First-principles data

Crystal	Symmetry	Functional	Compression modulus [GPa]
NaCa₃Gd₄Ti₃Ta₄NbO₂₈	#1	DFT-r2SCAN	149
LuCuO2	R-3m	r2SCAN+U	134
Tm₁₅H₄O₁₅F₁₁	#156	DFT-r2SCAN	127
Sr₂PaP₃	#12	r2SCAN+rVV10	67
BaTeF₆	#8	DFT-r2SCAN	43
CuIn5Te8	I-4m2	r2SCAN+rVV10	33
Mg₆As₃P	#164	r2SCAN+rVV10	61
Hf4AlC2	Cmcm	DFT-r2SCAN	168